crystal	symmetry	system	functional	remark	result
ScInBr6	Fm-3m	-	HSE06	doubtful	direction-averaged hole mass m_h (harmonic mean) 1.105 m_e
Ba2HfSe4	I4/mmm	-	PBEsol	-	direction-averaged hole mass m_h (harmonic mean) 0.700 m_e
C10H6Tl2F4N4	C2/m	-	r²SCAN+D3(BJ)	doubtful	direction-averaged hole mass m_h (harmonic mean) 2.444 m_e
C14H24Sn2	C2/m	-	rVV10	doubtful	direction-averaged hole mass m_h (harmonic mean) 2.542 m_e
C10CdMn2O10	P-1	-	TASK	-	direction-averaged hole mass m_h (harmonic mean) 3.572 m_e
Cs3Rb2CuBiSb	R3m	at 2 GPa	GLLB-SC	-	direction-averaged hole mass m_h (harmonic mean) 1.240 m_e
Rb2BaCd2S4	C2/m	on the lattice of Cs2BaCd2S4	HSE06	doubtful	direction-averaged hole mass m_h (harmonic mean) 1.297 m_e
Si2C3	C2/m	+2% uniaxial strain along [100]	GLLB-SC	-	direction-averaged hole mass m_h (harmonic mean) 0.453 m_e
C10H10Cl4N2Pt	C2/m	at 3 GPa	rVV10	doubtful	direction-averaged hole mass m_h (harmonic mean) 3.944 m_e
Cd6S5Te	R3	+0.5% uniaxial strain along [1-100]	r2SCAN	-	direction-averaged hole mass m_h (harmonic mean) 0.448 m_e; total energy per atom referenced to zero strain 0.076 meV per atom; uniaxial normal stress (compression negative) 0.232 GPa
copper cyanide	P6mm	-	r2SCAN	-	direction-averaged hole mass m_h (harmonic mean) 2.455 m_e
C6H2Cl2N2O	P212121	-	HSE06+D3(BJ)	doubtful	direction-averaged hole mass m_h (harmonic mean) 7.458 m_e